Relaxed structures from a DFT study of Zr at the Σ11 (332)[1-10] symmetric tilt grain boundary in fcc Cu

They can include metastable forms and reference structures, such as a clean host or a free molecule. Learned potentials proposed many of the starting structures, and made any amorphous part.

A periodic cell (Cu247Zr), relaxed in r2SCAN with the first 40 atoms held:
248
Lattice="10.1135 0 0 5.0567 11.8591 0 0 0 24.1077" pbc="T T T"
Cu 1.264 0.145 0.593
Cu 3.793 0.145 0.593
Cu 6.321 0.145 0.593
Cu 8.849 0.145 0.593
Cu 2.528 2.314 0.646
Cu 5.057 2.314 0.646
Cu 7.585 2.314 0.646
Cu 10.113 2.314 0.646
Cu 3.793 4.415 1.07
Cu 6.321 4.415 1.07
Cu 8.849 4.415 1.07
Cu 11.377 4.415 1.07
Cu 5.057 6.715 1.414
Cu 7.585 6.715 1.414
Cu 10.113 6.715 1.414
Cu 12.641 6.715 1.414
Cu 6.321 8.959 1.498
Cu 8.849 8.959 1.498
Cu 11.377 8.959 1.498
Cu 13.906 8.959 1.498
Cu 3.793 3.03 22.609
Cu 6.321 3.03 22.609
Cu 8.849 3.03 22.609
Cu 11.377 3.03 22.609
Cu 2.528 0.786 22.694
Cu 5.057 0.786 22.694
Cu 7.585 0.786 22.694
Cu 10.113 0.786 22.694
Cu 6.321 10.344 23.037
Cu 8.849 10.344 23.037
Cu 11.377 10.344 23.037
Cu 13.906 10.344 23.037
Cu 3.793 6.074 23.515
Cu 6.321 6.074 23.515
Cu 8.849 6.074 23.515
Cu 11.377 6.074 23.515
Cu 5.057 8.244 23.462
Cu 7.585 8.244 23.462
Cu 10.113 8.244 23.462
Cu 12.641 8.244 23.462
Cu 5.056 10.938 2.345
Cu 7.586 10.941 2.355
Cu 10.114 10.944 2.359
Cu 12.641 10.941 2.356
Cu 1.266 1.296 2.693
Cu 3.794 1.294 2.697
Cu 6.319 1.294 2.697
Cu 8.848 1.295 2.693
Cu 2.529 3.434 2.978
Cu 5.057 3.434 2.978
Cu 7.584 3.434 2.977
Cu 10.113 3.434 2.975
Cu 3.792 5.633 3.285
Cu 6.321 5.633 3.285
Cu 8.849 5.635 3.286
Cu 11.377 5.635 3.286
Cu 5.057 7.866 3.564
Cu 7.588 7.864 3.573
Cu 10.114 7.867 3.574
Cu 12.64 7.865 3.573
Cu 6.321 9.913 4.161
Cu 8.85 9.92 4.171
Cu 11.376 9.92 4.173
Cu 13.905 9.913 4.161
Cu 2.529 0.205 4.609
Cu 5.056 0.206 4.618
Cu 7.582 0.205 4.608
Cu 10.113 0.199 4.583
Cu 1.264 2.384 4.909
Cu 3.795 2.385 4.916
Cu 6.317 2.385 4.916
Cu 8.847 2.385 4.907
Cu 2.529 4.563 5.195
Cu 5.057 4.565 5.197
Cu 7.585 4.563 5.194
Cu 10.114 4.565 5.192
Cu 3.797 6.757 5.494
Cu 6.319 6.756 5.493
Cu 8.851 6.756 5.503
Cu 11.378 6.756 5.503
Cu 5.058 8.861 5.996
Cu 7.589 8.868 6.002
Cu 10.114 8.873 6.009
Cu 12.639 8.869 6.002
Cu 6.32 10.96 6.501
Cu 8.85 10.974 6.534
Cu 11.377 10.974 6.535
Cu 13.907 10.96 6.501
Cu 2.53 1.31 6.836
Cu 5.058 1.311 6.848
Cu 7.585 1.31 6.835
Cu 10.115 1.29 6.793
Cu 3.796 3.495 7.125
Cu 6.324 3.495 7.124
Cu 8.853 3.495 7.114
Cu 11.381 3.496 7.115
Cu 2.54 5.673 7.405
Cu 5.06 5.668 7.42
Cu 7.579 5.672 7.405
Cu 10.116 5.667 7.414
Cu 3.794 7.814 7.822
Cu 6.322 7.814 7.822
Cu 8.852 7.816 7.836
Cu 11.377 7.816 7.837
Cu 5.056 9.836 8.466
Cu 7.586 9.848 8.465
Cu 12.641 9.848 8.465
Cu 10.113 9.854 8.483
Cu 1.266 0.193 8.697
Cu 8.849 0.193 8.695
Cu 3.791 0.238 8.755
Cu 6.324 0.238 8.755
Cu 10.118 2.414 8.995
Cu 2.534 2.465 9.053
Cu 5.061 2.46 9.059
Cu 7.587 2.464 9.052
Cu 8.829 4.619 9.336
Cu 11.403 4.619 9.337
Cu 3.803 4.606 9.35
Cu 6.313 4.606 9.35
Cu 7.57 6.824 9.646
Cu 12.657 6.825 9.646
Cu 5.057 6.828 9.654
Cu 10.113 6.799 9.654
Cu 3.79 8.768 10.597
Cu 6.322 8.767 10.596
Cu 8.853 8.755 10.594
Cu 11.371 8.756 10.594
Cu 5.058 11 10.625
Cu 7.604 10.984 10.63
Cu 10.114 11.022 10.639
Cu 12.625 10.984 10.629
Cu 1.339 1.353 10.854
Cu 8.787 1.351 10.85
Cu 3.822 1.472 10.961
Cu 6.305 1.472 10.962
Cu 2.614 3.574 11.435
Cu 5.06 3.593 11.428
Cu 7.506 3.577 11.428
Zr 10.117 3.522 11.53
Cu 3.806 5.79 11.452
Cu 6.31 5.789 11.452
Cu 8.811 5.863 11.464
Cu 11.418 5.867 11.465
Cu 6.317 11.703 12.633
Cu 8.846 11.693 12.638
Cu 11.381 11.692 12.638
Cu 13.908 11.703 12.633
Cu 5.056 9.537 12.72
Cu 7.58 9.538 12.718
Cu 10.113 9.54 12.716
Cu 12.646 9.538 12.718
Cu 3.788 7.437 13.135
Cu 6.321 7.437 13.135
Cu 8.844 7.465 13.172
Cu 11.379 7.467 13.172
Cu 2.519 5.147 13.48
Cu 7.592 5.149 13.481
Cu 5.055 5.154 13.473
Cu 3.802 2.919 13.616
Cu 6.315 2.921 13.615
Cu 10.114 5.27 13.553
Cu 1.301 2.962 13.821
Cu 8.816 2.967 13.822
Cu 2.53 0.896 14.414
Cu 5.057 0.903 14.405
Cu 7.583 0.898 14.414
Cu 10.113 0.92 14.404
Cu 6.317 10.566 14.756
Cu 8.847 10.559 14.759
Cu 11.378 10.559 14.759
Cu 13.907 10.566 14.755
Cu 5.056 8.426 15.048
Cu 7.574 8.427 15.062
Cu 10.112 8.427 15.074
Cu 12.651 8.426 15.063
Cu 3.798 6.234 15.366
Cu 6.313 6.234 15.365
Cu 8.828 6.25 15.409
Cu 11.397 6.25 15.411
Cu 2.552 4.043 15.717
Cu 5.056 4.017 15.662
Cu 7.561 4.044 15.717
Cu 10.114 4.051 15.729
Cu 3.791 1.946 16.223
Cu 6.322 1.946 16.223
Cu 1.267 1.942 16.252
Cu 8.846 1.943 16.252
Cu 5.057 11.653 16.666
Cu 7.585 11.651 16.671
Cu 10.114 11.651 16.669
Cu 12.644 11.651 16.672
Cu 6.32 9.474 16.983
Cu 8.848 9.474 16.989
Cu 11.381 9.473 16.989
Cu 13.909 9.474 16.983
Cu 5.056 7.298 17.282
Cu 7.575 7.296 17.297
Cu 10.113 7.292 17.299
Cu 12.651 7.296 17.297
Cu 3.803 5.112 17.613
Cu 6.312 5.113 17.613
Cu 8.846 5.109 17.63
Cu 11.383 5.108 17.632
Cu 2.531 2.981 18.091
Cu 5.056 2.98 18.078
Cu 7.582 2.982 18.091
Cu 10.114 2.98 18.097
Cu 1.263 0.869 18.593
Cu 3.791 0.871 18.584
Cu 6.32 0.871 18.584
Cu 8.849 0.869 18.594
Cu 5.057 10.539 18.898
Cu 7.584 10.54 18.901
Cu 10.114 10.539 18.903
Cu 12.643 10.54 18.901
Cu 3.793 8.36 19.203
Cu 6.317 8.36 19.203
Cu 8.847 8.357 19.203
Cu 11.377 8.357 19.204
Cu 5.056 6.184 19.52
Cu 7.582 6.178 19.523
Cu 10.113 6.178 19.528
Cu 12.644 6.178 19.523
Cu 3.794 4.016 19.93
Cu 6.319 4.016 19.93
Cu 8.848 4.013 19.94
Cu 11.379 4.012 19.941
Cu 2.529 1.959 20.532
Cu 5.056 1.961 20.531
Cu 7.584 1.959 20.531
Cu 10.113 1.96 20.535
Cu 6.321 11.589 20.814
Cu 8.85 11.591 20.811
Cu 11.378 11.591 20.811
Cu 13.908 11.588 20.814
Cu 5.057 9.393 21.127
Cu 7.586 9.393 21.124
Cu 10.114 9.392 21.128
Cu 12.642 9.393 21.125
Cu 3.793 7.252 21.425
Cu 6.321 7.251 21.425
Cu 8.849 7.251 21.425
Cu 11.38 7.251 21.425
Cu 5.057 5.021 21.75
Cu 2.53 5.019 21.755
Cu 7.584 5.019 21.755
Cu 10.114 5.02 21.756

A periodic cell (Cu247Zr), relaxed in r2SCAN with the first 40 atoms held:
248
Lattice="10.1135 0 0 5.0567 11.8591 0 0 0 24.1077" pbc="T T T"
Cu 1.264 0.145 0.593
Cu 3.793 0.145 0.593
Cu 6.321 0.145 0.593
Cu 8.849 0.145 0.593
Cu 2.528 2.314 0.646
Cu 5.057 2.314 0.646
Cu 7.585 2.314 0.646
Cu 10.113 2.314 0.646
Cu 3.793 4.415 1.07
Cu 6.321 4.415 1.07
Cu 8.849 4.415 1.07
Cu 11.377 4.415 1.07
Cu 5.057 6.715 1.414
Cu 7.585 6.715 1.414
Cu 10.113 6.715 1.414
Cu 12.641 6.715 1.414
Cu 6.321 8.959 1.498
Cu 8.849 8.959 1.498
Cu 11.377 8.959 1.498
Cu 13.906 8.959 1.498
Cu 3.793 3.03 22.609
Cu 6.321 3.03 22.609
Cu 8.849 3.03 22.609
Cu 11.377 3.03 22.609
Cu 2.528 0.786 22.694
Cu 5.057 0.786 22.694
Cu 7.585 0.786 22.694
Cu 10.113 0.786 22.694
Cu 6.321 10.344 23.037
Cu 8.849 10.344 23.037
Cu 11.377 10.344 23.037
Cu 13.906 10.344 23.037
Cu 3.793 6.074 23.515
Cu 6.321 6.074 23.515
Cu 8.849 6.074 23.515
Cu 11.377 6.074 23.515
Cu 5.057 8.244 23.462
Cu 7.585 8.244 23.462
Cu 10.113 8.244 23.462
Cu 12.641 8.244 23.462
Cu 5.055 10.946 2.356
Cu 7.586 10.946 2.358
Cu 10.114 10.944 2.363
Cu 12.64 10.944 2.362
Cu 1.264 1.293 2.699
Cu 3.795 1.29 2.703
Cu 6.321 1.289 2.707
Cu 8.847 1.29 2.702
Cu 2.528 3.433 2.978
Cu 5.061 3.435 2.972
Cu 7.58 3.435 2.971
Cu 10.113 3.433 2.978
Cu 3.79 5.635 3.282
Cu 6.321 5.634 3.281
Cu 8.852 5.635 3.282
Cu 11.378 5.638 3.287
Cu 5.052 7.872 3.565
Cu 7.591 7.872 3.564
Cu 10.118 7.881 3.567
Cu 12.639 7.881 3.567
Cu 6.32 9.911 4.144
Cu 8.847 9.934 4.178
Cu 11.377 9.938 4.182
Cu 13.907 9.933 4.178
Cu 2.531 0.21 4.619
Cu 5.054 0.204 4.641
Cu 7.587 0.205 4.64
Cu 10.11 0.209 4.617
Cu 1.263 2.389 4.917
Cu 3.809 2.401 4.902
Cu 6.321 2.387 4.922
Cu 8.832 2.402 4.901
Cu 2.527 4.564 5.198
Cu 5.057 4.571 5.19
Cu 7.585 4.571 5.19
Cu 10.116 4.565 5.197
Cu 3.788 6.761 5.483
Cu 6.322 6.761 5.478
Cu 8.856 6.762 5.483
Cu 11.379 6.764 5.494
Cu 5.052 8.875 5.992
Cu 7.59 8.876 5.992
Cu 10.115 8.894 6
Cu 12.641 8.893 6.001
Cu 6.32 10.95 6.49
Cu 8.833 10.972 6.589
Cu 11.378 10.976 6.579
Cu 13.922 10.972 6.588
Cu 2.575 1.347 6.82
Cu 10.071 1.347 6.819
Cu 5.07 1.324 6.856
Cu 7.574 1.324 6.856
Cu 3.806 3.52 7.128
Cu 6.323 3.512 7.125
Cu 8.84 3.52 7.127
Cu 11.379 3.484 7.142
Cu 2.521 5.666 7.409
Cu 5.061 5.684 7.402
Cu 7.585 5.684 7.401
Cu 10.124 5.666 7.409
Cu 3.772 7.796 7.784
Cu 6.322 7.813 7.78
Cu 8.872 7.797 7.783
Cu 11.378 7.829 7.804
Cu 10.121 9.831 8.541
Cu 12.632 9.831 8.54
Cu 5.024 9.76 8.551
Cu 7.617 9.759 8.554
Cu 3.886 0.247 8.797
Cu 8.758 0.246 8.794
Cu 6.321 0.257 8.789
Zr 1.265 0.265 8.885
Cu 5.068 2.494 9.076
Cu 7.579 2.493 9.075
Cu 2.566 2.58 9.104
Cu 10.08 2.58 9.101
Cu 6.322 4.646 9.341
Cu 3.823 4.689 9.347
Cu 8.821 4.687 9.347
Cu 11.378 4.677 9.359
Cu 5.068 6.891 9.631
Cu 7.576 6.89 9.63
Cu 10.115 6.866 9.635
Cu 12.641 6.866 9.635
Cu 3.772 8.709 10.723
Cu 8.869 8.709 10.726
Cu 6.321 8.784 10.696
Cu 11.377 8.764 10.675
Cu 4.946 10.927 10.748
Cu 7.694 10.925 10.749
Cu 10.145 11.034 10.69
Cu 12.612 11.035 10.689
Cu 3.768 1.527 10.986
Cu 6.326 1.532 10.999
Cu 8.886 1.525 10.983
Cu 1.271 1.672 11.182
Cu 2.554 3.724 11.409
Cu 5.06 3.657 11.386
Cu 7.589 3.657 11.386
Cu 10.095 3.722 11.408
Cu 3.808 5.883 11.441
Cu 6.323 5.854 11.432
Cu 8.837 5.881 11.442
Cu 11.379 5.891 11.452
Cu 6.319 11.7 12.632
Cu 8.869 11.761 12.685
Cu 11.377 11.763 12.685
Cu 13.884 11.764 12.684
Cu 5.049 9.554 12.816
Cu 7.589 9.554 12.818
Cu 10.112 9.586 12.773
Cu 12.641 9.588 12.771
Cu 3.784 7.466 13.167
Cu 6.318 7.451 13.158
Cu 8.853 7.465 13.167
Cu 11.375 7.486 13.168
Cu 5.058 5.164 13.447
Cu 7.584 5.165 13.448
Cu 3.792 2.921 13.524
Cu 6.323 2.912 13.509
Cu 8.854 2.922 13.525
Cu 2.53 5.19 13.457
Cu 10.111 5.189 13.457
Cu 1.266 2.965 13.561
Cu 2.515 0.954 14.417
Cu 5.055 0.962 14.448
Cu 7.586 0.962 14.448
Cu 10.125 0.954 14.418
Cu 6.319 10.596 14.79
Cu 8.845 10.596 14.793
Cu 11.375 10.592 14.792
Cu 13.907 10.597 14.791
Cu 5.058 8.428 15.083
Cu 7.58 8.427 15.085
Cu 10.11 8.44 15.078
Cu 12.642 8.44 15.078
Cu 3.795 6.221 15.358
Cu 6.319 6.214 15.357
Cu 8.844 6.221 15.359
Cu 11.376 6.226 15.361
Cu 2.532 3.999 15.624
Cu 5.057 3.983 15.612
Cu 7.585 3.983 15.613
Cu 10.111 3.999 15.625
Cu 3.785 1.948 16.257
Cu 6.321 1.948 16.266
Cu 8.857 1.948 16.258
Cu 1.264 1.954 16.251
Cu 5.058 11.664 16.691
Cu 7.584 11.665 16.69
Cu 10.112 11.659 16.695
Cu 12.642 11.66 16.695
Cu 6.321 9.475 16.999
Cu 8.848 9.475 16.998
Cu 11.378 9.471 17.002
Cu 13.908 9.475 16.997
Cu 5.057 7.277 17.28
Cu 7.583 7.276 17.282
Cu 10.112 7.279 17.278
Cu 12.642 7.279 17.278
Cu 3.795 5.084 17.573
Cu 6.322 5.079 17.57
Cu 8.848 5.084 17.573
Cu 11.379 5.085 17.576
Cu 2.527 2.981 18.092
Cu 5.055 2.979 18.091
Cu 7.587 2.979 18.092
Cu 10.115 2.982 18.092
Cu 1.263 0.874 18.604
Cu 3.791 0.872 18.607
Cu 6.32 0.871 18.608
Cu 8.848 0.872 18.608
Cu 5.057 10.535 18.912
Cu 7.585 10.535 18.911
Cu 10.113 10.534 18.913
Cu 12.642 10.534 18.913
Cu 3.791 8.346 19.197
Cu 6.319 8.345 19.198
Cu 8.847 8.346 19.197
Cu 11.376 8.344 19.201
Cu 5.056 6.161 19.498
Cu 7.583 6.161 19.499
Cu 10.113 6.162 19.498
Cu 12.64 6.162 19.498
Cu 3.792 4.015 19.927
Cu 6.32 4.013 19.927
Cu 8.849 4.015 19.927
Cu 11.377 4.014 19.931
Cu 2.528 1.963 20.54
Cu 5.056 1.964 20.541
Cu 7.584 1.964 20.541
Cu 10.112 1.963 20.541
Cu 6.322 11.587 20.818
Cu 8.85 11.585 20.819
Cu 11.378 11.586 20.819
Cu 13.907 11.585 20.819
Cu 5.057 9.382 21.127
Cu 7.585 9.382 21.127
Cu 10.113 9.382 21.128
Cu 12.642 9.383 21.128
Cu 3.793 7.238 21.413
Cu 6.321 7.237 21.414
Cu 8.85 7.237 21.412
Cu 11.378 7.238 21.416
Cu 2.529 5.019 21.749
Cu 5.057 5.018 21.749
Cu 7.585 5.017 21.749
Cu 10.113 5.018 21.749

A periodic cell (Cu247Zr), relaxed in r2SCAN with the first 40 atoms held:
248
Lattice="10.1135 0 0 5.0567 11.8591 0 0 0 24.1077" pbc="T T T"
Cu 1.264 0.145 0.593
Cu 3.793 0.145 0.593
Cu 6.321 0.145 0.593
Cu 8.849 0.145 0.593
Cu 2.528 2.314 0.646
Cu 5.057 2.314 0.646
Cu 7.585 2.314 0.646
Cu 10.113 2.314 0.646
Cu 3.793 4.415 1.07
Cu 6.321 4.415 1.07
Cu 8.849 4.415 1.07
Cu 11.377 4.415 1.07
Cu 5.057 6.715 1.414
Cu 7.585 6.715 1.414
Cu 10.113 6.715 1.414
Cu 12.641 6.715 1.414
Cu 6.321 8.959 1.498
Cu 8.849 8.959 1.498
Cu 11.377 8.959 1.498
Cu 13.906 8.959 1.498
Cu 3.793 3.03 22.609
Cu 6.321 3.03 22.609
Cu 8.849 3.03 22.609
Cu 11.377 3.03 22.609
Cu 2.528 0.786 22.694
Cu 5.057 0.786 22.694
Cu 7.585 0.786 22.694
Cu 10.113 0.786 22.694
Cu 6.321 10.344 23.037
Cu 8.849 10.344 23.037
Cu 11.377 10.344 23.037
Cu 13.906 10.344 23.037
Cu 3.793 6.074 23.515
Cu 6.321 6.074 23.515
Cu 8.849 6.074 23.515
Cu 11.377 6.074 23.515
Cu 5.057 8.244 23.462
Cu 7.585 8.244 23.462
Cu 10.113 8.244 23.462
Cu 12.641 8.244 23.462
Cu 10.113 10.945 2.343
Cu 5.056 10.945 2.361
Cu 7.58 10.946 2.351
Cu 12.646 10.946 2.352
Cu 1.26 1.304 2.69
Cu 3.789 1.307 2.686
Cu 6.323 1.307 2.686
Cu 8.851 1.304 2.69
Cu 2.528 3.444 2.978
Cu 5.056 3.447 2.981
Cu 7.584 3.444 2.978
Cu 10.112 3.447 2.967
Cu 3.793 5.646 3.29
Cu 6.319 5.646 3.291
Cu 8.848 5.641 3.285
Cu 11.378 5.641 3.286
Cu 5.057 7.88 3.574
Cu 7.583 7.874 3.573
Cu 10.114 7.869 3.555
Cu 12.645 7.874 3.573
Cu 8.844 9.929 4.147
Cu 6.32 9.932 4.178
Cu 11.38 9.929 4.15
Cu 13.905 9.932 4.18
Cu 2.514 0.226 4.593
Cu 5.056 0.226 4.578
Cu 7.597 0.226 4.593
Cu 10.113 0.216 4.618
Cu 1.255 2.406 4.9
Cu 3.791 2.401 4.907
Cu 6.321 2.402 4.907
Cu 8.856 2.406 4.901
Cu 2.532 4.577 5.197
Cu 5.056 4.584 5.206
Cu 7.582 4.578 5.197
Cu 10.113 4.574 5.191
Cu 3.797 6.778 5.509
Cu 6.318 6.778 5.509
Cu 8.845 6.759 5.494
Cu 11.383 6.76 5.495
Cu 10.113 8.854 5.934
Cu 5.057 8.896 6.015
Cu 7.589 8.891 6.011
Cu 12.638 8.892 6.011
Cu 8.825 11.014 6.453
Cu 11.404 11.015 6.456
Cu 6.321 10.984 6.554
Cu 13.906 10.983 6.556
Cu 2.506 1.346 6.806
Cu 5.057 1.331 6.811
Cu 7.608 1.345 6.808
Cu 10.114 1.326 6.837
Cu 3.796 3.507 7.126
Cu 6.321 3.507 7.126
Cu 8.851 3.511 7.12
Cu 11.379 3.511 7.12
Cu 2.538 5.682 7.413
Cu 5.058 5.694 7.432
Cu 7.579 5.682 7.413
Cu 10.114 5.672 7.407
Cu 8.851 7.821 7.816
Cu 11.378 7.821 7.815
Cu 3.793 7.865 7.839
Cu 6.322 7.864 7.84
Cu 10.113 9.888 8.186
Cu 5.058 9.889 8.513
Cu 7.641 9.87 8.556
Cu 12.587 9.871 8.559
Cu 3.755 0.28 8.683
Cu 6.359 0.28 8.685
Cu 1.251 0.272 8.757
Cu 8.859 0.271 8.759
Cu 5.057 2.44 9.058
Cu 2.524 2.475 9.053
Cu 7.59 2.476 9.055
Cu 10.114 2.479 9.057
Cu 3.804 4.603 9.348
Cu 6.307 4.602 9.349
Cu 8.843 4.614 9.346
Cu 11.383 4.614 9.346
Cu 7.559 6.801 9.622
Cu 10.113 6.799 9.621
Cu 12.665 6.804 9.623
Cu 5.056 6.854 9.663
Cu 3.788 8.805 10.604
Cu 6.322 8.805 10.599
Zr 10.11 10.803 10.598
Cu 5.055 11.071 10.672
Cu 7.493 11.105 10.679
Cu 12.728 11.105 10.684
Cu 8.802 8.458 10.9
Cu 11.422 8.46 10.903
Cu 1.256 1.542 10.988
Cu 3.781 1.508 10.973
Cu 6.337 1.508 10.976
Cu 8.864 1.542 10.988
Cu 2.526 3.64 11.393
Cu 5.057 3.619 11.393
Cu 7.588 3.64 11.394
Cu 10.114 3.65 11.394
Cu 3.795 5.808 11.447
Cu 6.318 5.808 11.448
Cu 8.846 5.828 11.452
Cu 11.381 5.828 11.451
Cu 5.055 9.585 12.731
Cu 6.305 11.782 12.695
Cu 8.829 11.773 12.715
Cu 11.395 11.772 12.717
Cu 13.923 11.782 12.695
Cu 7.589 9.596 12.751
Cu 12.635 9.594 12.752
Cu 10.113 9.504 12.911
Cu 3.788 7.469 13.119
Cu 6.32 7.469 13.119
Cu 8.837 7.405 13.219
Cu 11.383 7.403 13.22
Cu 1.265 2.893 13.517
Cu 3.79 2.893 13.527
Cu 6.324 2.895 13.527
Cu 8.851 2.894 13.517
Cu 2.53 5.141 13.459
Cu 5.055 5.147 13.453
Cu 7.581 5.143 13.459
Cu 10.112 5.134 13.465
Cu 5.056 0.945 14.472
Cu 2.511 0.952 14.487
Cu 7.601 0.954 14.486
Cu 10.113 0.956 14.481
Cu 6.315 10.579 14.781
Cu 8.844 10.578 14.813
Cu 11.378 10.578 14.816
Cu 13.906 10.579 14.782
Cu 5.054 8.423 15.04
Cu 7.577 8.425 15.067
Cu 10.111 8.388 15.141
Cu 12.646 8.424 15.068
Cu 3.791 6.212 15.342
Cu 6.319 6.212 15.342
Cu 8.847 6.184 15.381
Cu 11.376 6.184 15.382
Cu 2.529 3.965 15.623
Cu 5.057 3.971 15.616
Cu 7.586 3.963 15.621
Cu 10.114 3.956 15.628
Cu 1.261 1.937 16.305
Cu 3.793 1.934 16.285
Cu 6.32 1.934 16.286
Cu 8.853 1.937 16.304
Cu 5.056 11.639 16.705
Cu 7.583 11.638 16.706
Cu 10.112 11.642 16.713
Cu 12.643 11.638 16.706
Cu 6.316 9.455 16.99
Cu 8.846 9.453 17.012
Cu 11.38 9.453 17.013
Cu 13.91 9.454 16.99
Cu 10.113 7.245 17.312
Cu 5.056 7.267 17.26
Cu 7.583 7.263 17.275
Cu 12.642 7.263 17.276
Cu 3.793 5.071 17.565
Cu 6.322 5.071 17.564
Cu 8.851 5.06 17.587
Cu 11.378 5.06 17.587
Cu 2.532 2.971 18.113
Cu 5.056 2.973 18.107
Cu 7.581 2.97 18.112
Cu 10.113 2.97 18.126
Cu 1.265 0.854 18.619
Cu 3.79 0.858 18.618
Cu 6.32 0.857 18.618
Cu 8.846 0.855 18.619
Cu 5.056 10.517 18.915
Cu 7.583 10.517 18.917
Cu 10.113 10.519 18.923
Cu 12.644 10.517 18.918
Cu 3.792 8.332 19.194
Cu 6.318 8.332 19.193
Cu 8.847 8.331 19.205
Cu 11.377 8.331 19.206
Cu 10.113 6.145 19.517
Cu 5.056 6.153 19.486
Cu 7.583 6.15 19.498
Cu 12.642 6.15 19.5
Cu 3.793 4.011 19.937
Cu 6.319 4.011 19.937
Cu 8.846 4.006 19.947
Cu 11.38 4.006 19.947
Cu 2.529 1.956 20.547
Cu 5.056 1.956 20.543
Cu 7.582 1.956 20.546
Cu 10.113 1.952 20.544
Cu 6.321 11.575 20.824
Cu 8.848 11.577 20.824
Cu 11.379 11.577 20.824
Cu 13.906 11.575 20.824
Cu 5.056 9.373 21.128
Cu 7.583 9.373 21.131
Cu 10.113 9.373 21.133
Cu 12.643 9.373 21.131
Cu 3.794 7.231 21.411
Cu 6.32 7.231 21.41
Cu 8.848 7.232 21.417
Cu 11.379 7.232 21.417
Cu 5.057 5.019 21.75
Cu 2.531 5.016 21.757
Cu 7.583 5.017 21.756
Cu 10.114 5.014 21.76
